Calculated properties

Formula; Symmetry; System; Functional; Remark; Result
amorphous Al2O3 with 7.2×10¹⁴ OH/cm²; -; "reaction Mo(CO)6 → Mo(CO)5* + CO at a full inhibitor layer of bis(dimethylamino)dimethylsilane (bound by SiMe2(NMe2)2 + H* → SiC4H12N* + C2H7N; 1.8 per nm²), simulation cell cross-section 1.11 nm²"; r2SCAN+rVV10; "one patch of a glass that a learned potential made; the slab has a lower form"; "transition-state Mo–O distance (reacting atoms) 2.69 Å; transition-state Mo–C distance (reacting atoms) 2.76 Å"
zinc blende GaN with Mg on 16.7% of the cation sites and Zr on 16.7% of the cation sites; -; stress-free, one quasi-random Ga32Mg8Zr8N48 cell; LDA; "not checked against measurements; sensitive to the k-mesh or electronic state"; relative energy (wurtzite phase = 0) 26.9 meV per formula unit
AlCl2F adsorbed on RhAl(110) exposing both Al and Rh atoms; -; -; optB88-vdW//rev-vdW-DF2; "the same calculation in rev-vdW-DF2 missed its lab check; some starts fell apart, so it may be short-lived"; "adsorption energy E_ads (negative = bound) -2.07 eV; formation energy ΔEf with respect to solid aluminum and gaseous HCl, HF and H2 -5.62 eV"
lone Cu ad-atom on Rh(110); -; -; transition-state theory on RPBE with PBEsol's prefactor; the same calculation in r2SCAN+rVV10 missed its lab check on barriers; "site-to-site jump frequency per path along the easiest direction at 25 °C 61000 s⁻¹; site-to-site jump frequency per path along the easiest direction at 100 °C 2.1e+06 s⁻¹; site-to-site jump frequency per path along the easiest direction at 250 °C 1.2e+08 s⁻¹; site-to-site jump frequency per path along the easiest direction at 400 °C 1.1e+09 s⁻¹"
the reactant complex of the gas-phase reaction Mo(cyclo[CH2CHCHCHCHCHCH])(CO)2 + Si(OH)(NH2)3 → MoH(cyclo[CH2CHCHCHCHCHCH])(OSi(NH2)3)(CO)2; -; "singlet; second reactant: a molecular model of a silanol on nitride; surface modeled: silicon nitride"; ωB97M-V//ωB97X-D3(BJ); not checked against measurements; H_rel (298 K, separated reactants as zero) -116.2 kJ mol⁻¹
reaction Ru(dmbd)(CO)3* → Ru(dmbd)(CO)2* + CO* on Ru(0001) precovered with 0.6 dmbd per nm²; -; 1.59 nm² cell, dmbd: 2,3-dimethylbutadiene; rev-vdW-DF2; "this method missed its lab check on clean surfaces' barriers; a ligand is bound by another atom than usual"; ETS − EIS, with the adsorbed reactant as initial state 0.18 eV
an O vacancy in amorphous Ga2O3; -; 180-atom sample no. 5; r2SCAN; "a learned potential made the glass; not checked against measurements; the RPA puts such levels lower in energy; corrected for the glass's own relaxation"; E_CBM − ε(+2/0), each charge state in its own ground-state site -0.02 eV
Al substituted at the Ru position in non-crystalline Ru46W28N26; -; mean of the per-site values; PBEsol on r2SCAN geometries; "not checked against measurements; a learned potential made the glass; only 2 sites gave a value"; site-substitution energy against elemental bulk Al and Ru -1.15 eV
N_O in amorphous In-Ga-Zn-O (In:Ga:Zn = 1:2:1); -; O site originally coordinated by three Ga at 1.88, 1.93 and 1.98 Å, Fermi level at the CBM, relative to ½N2 and ½O2; HSE06 (relaxed in HSE06); "a learned potential made the glass; not checked against measurements, and a related check on crystals missed; one site in one model"; "defect formation energy E^f[X^q] for q = +1 5.34 eV; defect formation energy E^f[X^q] for q = 0 4.68 eV"
Si(100)-(2×1), with one H on each dimer atom; -; "band of the bend of CH bonded to two C and Hf (mixed with the C-C stretch of CH bonded to two C and Hf; the highest in wavenumber of 6 such; 2 modes per cell) at the reacting site after the step Si-H* + HfCp(NMe2)3 → Si-Hf(C5H5)(NMe2)2* + HNMe2, 1.2 nm² cell"; r2SCAN+rVV10; the product may have lower forms; assigned motion's contribution to the vibrational band 46 %
a-Si3N4 with 4.3 NH2/nm² and 4.3 NH/nm²; -; "reaction N-H* + Hf(OtBu)4 → N-Hf(OtBu)3* + tBuOH (Hf(OtBu)4 = tetrakis(tert-butoxo)hafnium) at a full inhibitor layer of acetylacetone (enol) (bound by Hacac + NH2* → C5H7O2* + NH3; 3.4 per nm²), less one molecule per cell,, simulation cell cross-section 1.16 nm²"; optB88-vdW//r2SCAN+rVV10; "not checked against measurements; a higher saddle may lie on the way; its edge-sharing tetrahedra may be unusually reactive; one patch of a glass that a learned potential made; the slab has a lower form"; "apparent barrier (transition state vs. separated reactants) 2.21 eV; shift of the transition-state energy by the inhibitor, inhibited less uninhibited surface, each at its best site 3.33 eV"
Heusler InCu2Sc; Fm-3m, #225; r2SCAN-optimized geometry; PBEsol; -; ⟨vF⟩ 6.47 ×10⁵ m/s
N_O in amorphous In-Ga-Zn-O (In:Ga:Zn = 5:1:3); -; O site originally coordinated by Ga (1.85 Å) and two Zn (1.94 and 1.95 Å); DD-PBE0; "a learned potential made the glass; not checked against measurements, and a related check on crystals missed; a single hole may be bound too weakly; one site in one model"; "donor ionization energy (+/0) 1.09 eV; (0/-) acceptor level below the conduction band 1.06 eV; (+/0) donor level above the valence band 1.88 eV; acceptor ionization energy (0/-) 1.90 eV"
Cu4LaP3; P4/nmm, #129; r2SCAN-optimized geometry; HSE06 + Boltzmann transport with a constant mean free path; the same calculation in r2SCAN missed its lab check; "apparent carrier density 1/(e·abs(⟨RH⟩)) at 295 K 0.450 ×10²² cm⁻³; Hall mobility per nanometre of carrier mean free path (T = 295 K) 3.62 cm2/V·s"
non-crystalline In–Ga–Zn oxide with [In]:[Ga]:[Zn] = 2:2:1; -; "H atom (neighbours Zn at 1.66 Å (which has 4 O), Ga at 1.92 Å (4 O); nearest O at 2.10 and 2.51 Å) with the most spin in its sphere at interstitial H (charge 0; as H on metal; nearest metals Zn at 1.7 Å, Ga at 1.9 Å, In at 2.9 Å, Ga at 3.1 Å and In at 3.1 Å)"; LAK on r2SCAN geometries; "a learned potential made the glass; the structure isn't a minimum in HSE06; this form is never the stable one in HSE06"; "¹H a_iso 630 MHz; ¹H HFCC (smallest-magnitude principal component) 626 MHz; principal hyperfine parameter Aii of ¹H (second largest in magnitude) 629 MHz; largest-magnitude principal value of the ¹H hyperfine tensor 634 MHz"
(111) surface of iridium carrying 1.0 Br per nm² on the terrace; -; etch step *IrBr + *Br → IrBr2(g) (the Ir is an adatom, and takes Br from the terrace), 1.02 nm^2 surface supercell; rev-vdW-DF2//r2SCAN+rVV10; "not checked against measurements; the saddle may be that of another motion"; "Ea 0.27 eV; reverse activation barrier relative to the adsorbed products 0.10 eV"